Calculated properties

Q: What does r2SCAN+rVV10 give for Cs3ScSb2Te6 (C2/m)?
A: The mean Bader charge (Cs) is 0.74 e, the mean Bader charge (Sc) is 1.71 e, the mean Bader charge (Sb) is 0.74 e and the mean Bader charge (Te) is -0.90 e.